At the harmonic transition-state theory on optB88-vdW//rev-vdW-DF2 level, the reaction SiCl4* → SiCl3* + Cl* on Si-terminated C54-TiSi2(111) precovered with 10.3 Cl per nm² (1.36 nm² cell) (remark: the same calculation in rev-vdW-DF2 missed its lab check on clean surfaces' barriers; the layer has a lower arrangement that the search missed; the barrier may be too high, as the path starts above the reactants' lowest state; the surface itself rearranges; counts from the reactant's rearranged layer; the top may be too high, as its layer is in a higher form than the reactant's; may include a further rebuilding of the surface; the barrier may be too low, as DFT didn't follow the whole path; may be too fast, as any rise to the separated fragments isn't counted) shows a log₁₀ of the reaction probability per gas-surface collision at 300 °C, without blocking by the layer of -17.1.
According to harmonic transition-state theory on rev-vdW-DF2, the reaction Mo(CH2CHCH2)Cp(CO)2* → Mo(CH2CHCH2)Cp(CO)* + CO* on Mo(321) precovered with 6.6 CO per nm² (1.67 nm² cell) (remark: this method missed its lab check on clean surfaces' barriers; the saddle has no imaginary mode on a rigid slab; any barrier to entering the layer is left out; the saddle is mainly another motion than the bond's breaking; may be too fast, as any rise to the separated fragments isn't counted) has a log₁₀ of the reaction probability per gas-surface collision at 300 °C, without blocking by the layer of 0.0.
According to PBEsol on rescaled r2SCAN geometries, a free-standing 0.38 nm thick (101) film of W2N (space group I41/amd) (6 atomic layers, both faces W-terminated and cut 0.94 Å above the next N/W layer) (remark: not checked against measurements) has an energy per atom relative to the bulk crystal at 0 K of 1.366 eV/atom and an effective surface energy γ_eff at 0 K (excess energy per nominal area) of 3.44 J m⁻².
According to rev-vdW-DF2, the reaction Ni(CH2CHCH2)Cp(g) + 2 chd(g) → Ni(s) + 10/3 C6H6(g) + 3 H2(g) (chd: 1,3-cyclohexadiene) (remark: this method missed its lab check, putting depositions too far uphill) has an electronic energy of reaction of -1.70 eV, a Gibbs free energy change at 200 °C for gaseous reactants and products each at 1 bar of -3.98 eV, a Gibbs free energy change at 300 °C for gaseous reactants and products each at 1 bar of -4.34 eV and a Gibbs free energy change at 400 °C for gaseous reactants and products each at 1 bar of -4.71 eV.
According to PBE0-D3(BJ)/SMD//B3LYP-D4 with no outer waters, the aqueous conversion of [B(C6H5O7)(OH)]⁻ (tetrahedral, singlet, ligand bound by 1 alcohol O and 2 carboxyl O, protonated at carboxyl O) to [B(C6H6O7)(OH)2]⁻ (tetrahedral, singlet, ligand bound by 1 alcohol O and 1 carboxyl O, protonated at carboxyl O ×2) (balanced by liquid water; ligand, in any protonation state: citrate) (remark: not checked against measurements) has a standard ΔG at 25 °C of 27.5 kJ mol⁻¹.
According to harmonic transition-state theory on RPBE//rev-vdW-DF2, the reaction Ir(EtCp)(cod)* → Ir(cod)* + (EtCp)* on Ir(111) precovered with 5.6 CO per nm² (1.61 nm² cell, cod: 1,5-cyclooctadiene) (remark: the barrier may be too high, as the path starts above the reactants' lowest state; any barrier to entering the layer is left out; DFT didn't follow the whole path; may be too fast, as any rise to the separated fragments isn't counted) has a log₁₀ of the reaction probability per gas-surface collision at 300 °C, without blocking by the layer of -28.9.
At the r2SCAN level, a Ga atom (with a share of the trapped electrons; neighbours O at 1.82, 1.86 and 1.91 Å; nearest metal In at 2.63 Å; 1.71 Å from the defect) at an O vacancy (charge 0; the missing O was bonded to 2 In and 1 Ga; nearest metals In at 1.5 Å, Ga at 1.7 Å, Zn at 2.5 Å, In at 2.7 Å and Ga at 3.0 Å) in low-density non-crystalline InGaZnO4 (mass density 4.75 g/cm³) (remark: such values missed their lab check; a learned potential made the glass; includes a lasting rearrangement of the glass; the sign means little, as η is near 1) shows a nuclear quadrupole coupling constant C_Q of ⁷¹Ga of 13.5 MHz and a quadrupolar asymmetry parameter ηQ of 0.82.
At the RPBE on rescaled r2SCAN geometries level, a Cl_i center in AlTi2C (space group P6_3/mmc) (most stable site, Cl next to 2 Ti and 3 Al, Cl taken from HCl with release of H2) (remark: not checked against measurements) shows an energy of solution ΔE_sol (ZPE not included) of 2.08 eV and a ZPE-corrected solution energy (ZPE from r2SCAN) of 2.09 eV.